With DFT-r2SCAN, we obtain for MnZn6 [R-3m, no. 166] a Fermi-level DOS projected onto Mn 3d orbitals (per eV per Mn atom) of 0.58 and a Fermi-level DOS projected onto Zn 3d orbitals (per eV per Zn atom) of 0.006. With DFT-r2SCAN, we obtain for Nb6Cu7 [R-3m, no. 166] a Fermi-level DOS projected onto Nb 4d orbitals (per eV per Nb atom) of 1.01 and a Fermi-level DOS projected onto Cu 3d orbitals (per eV per Cu atom) of 0.20. Calculations on Ba3Pd4Zn2 [C2/m, no. 12] with DFT-r2SCAN yield a Fermi-level DOS projected onto Ba 5d orbitals (per eV per Ba atom) of 0.56, a Fermi-level DOS projected onto Pd 4d orbitals (per eV per Pd atom) of 0.15 and a Fermi-level DOS projected onto Zn 3d orbitals (per eV per Zn atom) of 0.008. Calculations on CeOs2B2 [Fddd, no. 70] with DFT-r2SCAN yield a Fermi-level DOS projected onto Ce 5d orbitals (per eV per Ce atom) of 0.37, a Fermi-level DOS projected onto Ce 4f orbitals (per eV per Ce atom) of 3.04, a Fermi-level DOS projected onto Os 5d orbitals (per eV per Os atom) of 0.36 and a Fermi-level DOS projected onto B 2p orbitals (per eV per B atom) of 0.11.